{"compound": "Mo(110) slab with a p(2×1) array of O adatoms in threefold-coordinated hollows (½ monolayer)", "system": "Ti atom (in Cl3Ti; bonded to 3 Cl, and to 2 O of the surface) of the adsorbed product of the step TiCl4 → TiCl3* + Cl*, surface coverage 0.89 nm⁻²", "method": "RPBE ΔSCF on r²SCAN+rVV10 geometries", "remark": "not checked against measurements; the product may have lower forms; less sure for a transition metal in a compound", "core-level Ti 2p3/2 binding-energy shift (relative to Ti bonded to 4 Cl in gaseous TiCl4, after adding the adsorbate-free surface's work function) [eV]": -4.12}
{"compound": "an O vacancy near the interface of amorphous Al2O3 on amorphous InGaZnO4", "system": "5.1 Å into the amorphous Al2O3 from interface 2, at a site bonded to 3 Al, Fermi level at the VBM of amorphous InGaZnO4, against O2 molecules", "method": "r2SCAN", "remark": "one site in one model; not checked against measurements", "formation energy (charge +1) [eV]": 3.99, "formation energy (charge 0) [eV]": 6.28}
{"compound": "clean GaAs(001)-c(4×4)β, strained by +3.0% in its plane", "system": "reaction 2 As (top layer) → As2(g) + a dimer vacancy (desorption of a group V dimer) at the two atoms of one dimer (bare As and bare As), dimer at the centre of its block, simulation cell of 1.35 nm²", "method": "rev-vdW-DF2//r²SCAN+rVV10", "remark": "not checked against measurements; for the first to leave a perfect terrace", "reaction energy (to the separated products) [eV]": 4.07}
{"compound": "monoclinic (P21/c) HfO2 with Se on 6.25% of the anion sites", "system": "fully relaxed Hf32O60Se4 supercell", "method": "r²SCAN+rVV10", "mean Bader charge of Hf [e]": 2.68, "mean Bader charge of O [e]": -1.36, "mean Bader charge of Se [e]": -1.12}
{"compound": "gaseous StBu", "system": "name: tert-butanethiyl radical", "method": "binary-encounter-Bethe (BEB) theory on Hartree-Fock orbitals with an ωB97M-V threshold", "remark": "not checked against measurements", "total electron-impact ionization cross section at 10 eV [Å²]": 0.149, "total electron-impact ionization cross section at 12 eV [Å²]": 0.585, "total electron-impact ionization cross section at 15 eV [Å²]": 1.82, "total electron-impact ionization cross section at 20 eV [Å²]": 4.90, "total electron-impact ionization cross section at 30 eV [Å²]": 9.49, "total electron-impact ionization cross section at 50 eV [Å²]": 13.2}
{"compound": "surface reaction SiCl3N(C(CH3)(NCH3))(CH3)(ads) → SiCl2N(C(CH3)(NCH3))(CH3)(ads) + Cl(ads) on RhSi(011) (MnP structure, Si termination, b < a < c)", "method": "optB88-vdW//rev-vdW-DF2", "remark": "not checked against measurements; a lower, chelated state may have been missed", "reaction energy (each species adsorbed separately) [eV]": -1.70}
{"compound": "C diffusion along the Σ5 (001) twist grain boundary in fcc Rh", "method": "r2SCAN", "remark": "this method missed its lab check; may depend on the cell's width", "activation energy including any defect formation (along [-130]) [eV]": 1.02, "activation energy in the easiest direction minus the bulk's [eV]": -0.60, "activation energy in the easiest direction minus the bulk's, plus the segregation energy [eV]": -1.18}
{"compound": "H-Ge(100) surface (2×1, 1 H on each dimer atom)", "system": "etch step (*Ge)2(*GeH)GeH + HF(g) + HF(g) → (*Ge)2(*GeH)GeF + HF(g) + H2(g) (HF replacing H, with a second HF as the proton's relay), periodic slab with a lateral area of 1.28 nm²", "method": "r²SCAN+rVV10", "length of the new Ge-F bond in the product [Å]": 1.77}
{"compound": "non-crystalline In–Ga–Zn oxide with [In]:[Ga]:[Zn] = 3:2:1", "system": "Zn atom (neighbours O at 1.93, 1.98, 2.00 and 2.01 Å; nearest metal In at 2.97 Å; 3.75 Å from the defect) at interstitial H (charge 0; as H on metal; nearest metals Zn at 1.7 Å, Ga at 2.5 Å, In at 2.8 Å, Ga at 2.9 Å and In at 2.9 Å)", "method": "LAK on r²SCAN geometries", "remark": "a learned potential made the glass; the isotropic part lacks core polarization; this form is never the stable one in HSE06", "isotropic ⁶⁷Zn hyperfine coupling [MHz]": -6.5, "principal ⁶⁷Zn hyperfine value (smallest in size) [MHz]": -4.6, "principal ⁶⁷Zn hyperfine value (middle in size) [MHz]": -6.5, "principal ⁶⁷Zn hyperfine value (largest in size) [MHz]": -8.4}
{"compound": "gaseous MoCp(allyl)", "system": "name: (allyl)(cyclopentadienyl)molybdenum", "method": "ωB97X-D3(BJ)", "remark": "a ground state's spin is unsure", "shortest Mo-C distance (center to ligand) [Å]": 2.095, "longest Mo-C distance (center to ligand) [Å]": 2.352, "Cp-Mo-allyl angle [degrees]": 148}
{"compound": "short-circuited W(110)/Hf0.5Zr0.5O2(001)/W(110) capacitor with a polar Pca2_1 film", "system": "8 cation planes thick, ordered alloy, bcc W strained to fit the film, abrupt single-domain model, polarization counted from cubic fluorite, with W in place of all the outermost cations and 1 O added for each outermost cation at its top interface, at the top electrode", "method": "PBEsol on r²SCAN+rVV10 geometries", "remark": "the same calculation in r2SCAN+rVV10 missed its lab check; includes any change in the interface's bonding", "change in the electron barrier on polarization switching (pointing away from the electrode minus toward it) [eV]": 0.83}
{"compound": "isolated system of one neutral potassium atom and one neutral gold atom", "system": "classical trajectories on the repulsive branch of the lowest potential curve found, at the stated c.m. energy", "method": "scalar-relativistic r²SCAN", "remark": "not checked against measurements", "momentum-transfer cross section (at 100 eV) [Å²]": 4.40, "momentum-transfer cross section (at 300 eV) [Å²]": 2.75, "momentum-transfer cross section (at 1000 eV) [Å²]": 1.52, "momentum-transfer cross section (at 3000 eV) [Å²]": 0.793}
{"compound": "trigonal Ta2N", "space_group": "#162", "system": "diffusion of interstitial F", "method": "PBEsol on rescaled r²SCAN geometries", "remark": "not checked against measurements; reaching this path from the most stable site may cost more", "migration barrier for diffusion in three dimensions (without zero-point energy) [eV]": 1.24, "migration barrier for diffusion in three dimensions (with zero-point energy from r2SCAN) [eV]": 1.22}
{"compound": "low-density non-crystalline InGaZnO4 (mass density 4.75 g/cm³)", "system": "O atom (bonded to 2 In and 1 Ga at 1.81 to 2.10 Å), melt-quench model no. 6, without defects", "method": "r2SCAN", "remark": "such values missed their lab check; a learned potential made the glass", "quadrupole coupling C_Q of ¹⁷O [MHz]": 4.39, "field-gradient asymmetry η": 0.82}
{"compound": "antipolar orthorhombic (Pbca) ZrO2 with Y on 6.25% of the cation sites and F on 3.12% of the anion sites", "system": "stress-free, one quasi-random Zr30Y2O62F2 cell", "method": "PBEsol", "remark": "not checked against measurements", "shortest edge of the pseudocubic cell [Å]": 5.039, "middle edge of the pseudocubic cell [Å]": 5.096, "longest edge of the pseudocubic cell [Å]": 5.263}
{"compound": "amorphous Al2O3 with 7.2 OH per nm²", "system": "reaction O-H* + Ru(C6H6)(chd) → O-Ru(chd)(C6H6·H)* (Ru(C6H6)(chd) = (benzene)(1,3-cyclohexadiene)ruthenium), 1.11 nm² cell", "method": "rev-vdW-DF2//r²SCAN+rVV10", "remark": "r2SCAN+rVV10 missed its lab check on barriers; a lower path may exist; includes a surface proton's move; one patch of a glass that a learned potential made; the slab has a lower form", "activation barrier (from the adsorbed state) [eV]": 1.98}
{"compound": "polar orthorhombic (Pca21) HfO2 with Ba on 3.12% of the cation sites and compensating vacancies on 1.56% of the O sites", "system": "(001) film at -1% biaxial strain, one quasi-random Hf31BaO63 cell, uniform polarization reversal through the tetragonal structure", "method": "LDA", "remark": "not checked against measurements", "switching barrier [meV per formula unit]": 88.0, "energy of the reversed state relative to the start, with the dopants left in place [meV per formula unit]": 53.5, "spontaneous polarization (half the charge switched along c) [μC/cm²]": 53.0}
{"compound": "initially bare Cu(100), after adsorbing 11.8 I per nm²", "system": "reaction 1/2 I2(g) → I(surface), 1.01 nm² cell", "method": "r²SCAN+rVV10", "remark": "this method missed its lab check; a rebuilt layer, which a real surface needn't reach", "mean reaction energy (from zero up to this coverage) [eV]": -1.27, "mean reaction energy (from 7.9 per nm² up to this coverage) [eV]": -0.37}
{"compound": "CHCN* on Si-terminated NiSi2(111)", "method": "optB88-vdW//rev-vdW-DF2", "remark": "the same calculation in rev-vdW-DF2 missed its lab check", "formation energy (against CH4(g), NH3(g) and H2(g)) [eV]": 3.43}
{"compound": "hexagonal HfBe5", "space_group": "#191", "system": "r2SCAN lattice parameters and atomic positions", "method": "HSE06 + Boltzmann transport with a constant mean free path", "remark": "not checked against measurements", "transverse orbital magnetoresistance Δρ/ρ (averaged over three axes, with field times mean free path at 100 T nm) [%]": 1.6, "transverse orbital magnetoresistance Δρ/ρ (averaged over three axes, with field times mean free path at 1000 T nm) [%]": 66, "longitudinal orbital magnetoresistance Δρ/ρ (averaged over three axes, with field times mean free path at 100 T nm) [%]": 0.44, "longitudinal orbital magnetoresistance Δρ/ρ (averaged over three axes, with field times mean free path at 1000 T nm) [%]": 6.5}
{"compound": "gas-phase reaction Zr(NHMe)(NMe2)3 → Zr(NMe2)3 + NHMe", "method": "a collision-limit estimate on ωB97M-V//PBE0-D3(BJ)", "remark": "not checked against measurements", "log10 of an upper bound on the high-pressure rate constant in s⁻¹ (200 °C)": -24.3, "log10 of an upper bound on the high-pressure rate constant in s⁻¹ (300 °C)": -16.8, "log10 of an upper bound on the high-pressure rate constant in s⁻¹ (400 °C)": -11.6}
{"compound": "amorphous In-Zn-O with In:Zn = 1:3", "system": "H atom (neighbours In at 2.00 Å (which has 5 O), In at 2.09 Å (4 O); nearest O at 2.56 and 2.57 Å) at interstitial H (charge -1; as H on metal; nearest metals In at 2.0 Å, In at 2.1 Å, Zn at 2.4 Å, Zn at 2.6 Å and Zn at 2.7 Å)", "method": "r2SCAN", "remark": "such values missed their lab check, which had only other elements; a learned potential made the glass; usually not the lowest form at this charge", "quadrupole coupling C_Q of ²H [MHz]": 0.041, "field-gradient asymmetry η": 0.13}
{"compound": "Al(111)/wz-Al0.67Sc0.33N(0001)/Al(111) heterostructure under short-circuit conditions", "system": "8 cation planes thick, ordered alloy with zigzag chains of the rarer cation, fcc Al strained to fit the film, abrupt single-domain model, with 2/3 N added for each outermost cation at its top interface, polarized toward the top interface", "method": "PBEsol with a finer k-mesh on r²SCAN+rVV10 geometries", "remark": "the same calculation in HSE06 missed its lab check; an electrode reconstructed", "electron barrier (interface that the polarization points away from) [eV]": 0.73, "electron barrier (interface that the polarization points toward) [eV]": 0.74, "hole barrier (interface that the polarization points away from) [eV]": 2.14, "hole barrier (interface that the polarization points toward) [eV]": 2.13}
{"compound": "SiH3OC(CF3)(CHC(CF3)(O))* → hfac* + SiH3* on Ir(211)", "system": "hfac: hexafluoroacetylacetonate", "method": "harmonic transition-state theory on optB88-vdW//rev-vdW-DF2", "remark": "the same calculation in rev-vdW-DF2 missed its lab check on barriers; it probably has a faster way to split; only an estimate, as no saddle converged; a reactant or product has no intact minimum; further bonds break past the saddle", "log10 of the forward rate constant in s⁻¹ (200 °C)": 9.3, "log10 of the forward rate constant in s⁻¹ (300 °C)": 9.9, "log10 of the forward rate constant in s⁻¹ (400 °C)": 10.3, "log10 of the reaction probability per collision from the gas (300 °C)": 0.0}